Computed values

We ran optB88-vdW//r2SCAN+rVV10 on the reaction GeH4 → GeH3* + H* on amorphous Al2O3 with 7.2×10¹⁴ OH/cm² (1.11 nm² supercell) (remark: r2SCAN+rVV10 missed its lab check on barriers; one patch of a glass that a learned potential made; the slab has a lower form) and found that its transition-state energy (relative to the separated reactants) is 0.92 eV.
We ran r2SCAN+rVV10 on the reaction O-H* + HfCl4 → O-HfCl3* + HCl at a full inhibitor layer of (dimethylamino)trimethylsilane (bound by SiMe3(NMe2) + H* → SiC3H9* + C2H7N; 2.0 per nm²), less one molecule per cell, on beta-Si3N4 (0001) with 6.0 OH and 6.0 NH groups per nm² (1.50 nm² supercell) (remark: not checked against measurements; from a constrained structure, not a true saddle; the slab has a lower form) and found that its transition-state energy (relative to the separated reactants) is -0.34 eV, its activation barrier (from the adsorbed state) is 1.48 eV and its shift of the transition-state energy by the inhibitor (inhibited less uninhibited surface, each at its best site) is -0.43 eV.
We ran r2SCAN+rVV10 on the reaction O-[C4H12NSi]* + Hf(MeCp)2Me(OMe) → O-Hf(MeCp)2(OMe)* + [C4H12NSi]Me (Hf(MeCp)2Me(OMe) = methoxo(methyl)bis(methylcyclopentadienyl)hafnium) at a full inhibitor layer of bis(dimethylamino)dimethylsilane (bound by SiMe2(NMe2)2 + H* → SiC4H12N* + C2H7N; 2.1 per nm²) on amorphous SiO2 with 4.1×10¹⁴ OH/cm² (1.45 nm² supercell) (remark: not checked against measurements; a higher saddle may lie on the way; an unconfirmed saddle; one patch of a glass that a learned potential made; the slab has a lower form) and found that its transition-state energy (relative to the separated reactants) is 1.91 eV and its activation barrier (from the adsorbed state) is 2.82 eV.
We ran optB88-vdW//r2SCAN+rVV10 on the reaction [C2H5O]* + Hf(MeCp)2Me(OMe) → Me* + [C2H5O]Hf(MeCp)2(OMe) (Hf(MeCp)2Me(OMe) = methoxo(methyl)bis(methylcyclopentadienyl)hafnium) at a full inhibitor layer of ethanol (bound by EtOH → C2H5O* + ½ H2; 5.7 per nm²) on Ru(0001) (clean surface) (1.57 nm² supercell) (remark: not checked against measurements; an unconfirmed saddle) and found that its transition-state energy (relative to the separated reactants) is 1.38 eV and its activation barrier (from the adsorbed state) is 2.21 eV.
When the reaction MoCl5 → MoCl5* (between the inhibitors) at a full inhibitor layer of C6H6 (bound by C6H6 → C6H5* + ½ H2; 2.7 per nm²) on W(110) (clean surface) (1.48 nm² supercell) is calculated with r2SCAN+rVV10 (remark: not checked against measurements; the inhibitors move aside, over an unknown barrier; the top may be a constrained point on the way into the layer), the transition-state energy (relative to the separated reactants) is -0.87 eV.
When the reaction O-H* + Hf(MeCp)2Me(OMe) → O-Hf(MeCp)2(OMe)* + CH4 (Hf(MeCp)2Me(OMe) = methoxo(methyl)bis(methylcyclopentadienyl)hafnium) at a full inhibitor layer of trimethoxy(propyl)silane (bound by Si(nPr)(OMe)3 + H* → SiC5H13O2* + CH4O; 2.5 per nm²) on amorphous HfO2 with 6.7×10¹⁴ OH/cm² (1.19 nm² supercell) is calculated with rev-vdW-DF2//r2SCAN+rVV10 (remark: not checked against measurements; from a constrained structure, not a true saddle; one patch of a glass that a learned potential made), the transition-state energy (relative to the separated reactants) is 4.17 eV, the activation barrier (from the adsorbed state) is 4.89 eV and the shift of the transition-state energy by the inhibitor (inhibited less uninhibited surface, each at its best site) is 4.57 eV.